{"compound": "an O vacancy near the interface of amorphous Al2O3 on β-Ga2O3(-201)", "system": "1.1 Å into the amorphous Al2O3 from interface 1", "method": "TASK", "remark": "one site in one model; a metastable level in HSE06; a lower structure may be missing; the same calculation in HSE06 missed its lab check", "(+2/+1) charge transition level above the VBM of β-Ga2O3 [eV]": 3.33}